When the gas-phase dissociation GaCl3(PMe3) → GaCl2(PMe3) + Cl is calculated with PBE0-D3(BJ)//ωB97X-D3(BJ) (remark: not checked against measurements), the bond cleavage energy at 0 K is 4.43 eV.
We ran HSE06 + transition-state theory with r2SCAN prefactors on V_O defect in amorphous Ga-Zn oxide, Ga/Zn = 2/1 (structure 5, 168 atoms per cell) (remark: a learned potential made the glass; not checked against measurements; a lower path may be missing) and found that its log10 diffusion coefficient (cm²/s) of the defect with charge +2 at T = 100 °C is -21.2, its log10 diffusion coefficient (cm²/s) of the defect with charge +2 at T = 200 °C is -17.3, its log10 diffusion coefficient (cm²/s) of the defect with charge +2 at T = 300 °C is -14.8 and its log10 diffusion coefficient (cm²/s) of the defect with charge +2 at T = 400 °C is -13.1.
When C14 Mg2Sr (r2SCAN-relaxed structure) is calculated with HSE, the G/A (ballistic) across (0001) is 0.326 ×10¹⁵ S/m², the G/A (ballistic) across (10-10) is 0.362 ×10¹⁵ S/m², the G/A (ballistic) across (11-20) is 0.377 ×10¹⁵ S/m² and the G/A (ballistic) across (10-11) is 0.374 ×10¹⁵ S/m².
When B substituting for Si at the coincidence interface of tetragonal WSi2(110) with Si-terminated 3C-SiC(111) (area per solute 0.71 nm², supercell with 4:9 surface cells, rotation angle 0.2°, in-plane strains in SiC of -1.7% and -2.5%) is calculated with RPBE (remark: not checked against measurements; an idealized interface, with no sites tried inside the SiC), the E_seg,min (from a substitutional site in bulk WSi2, negative if bound) is 0.12 eV.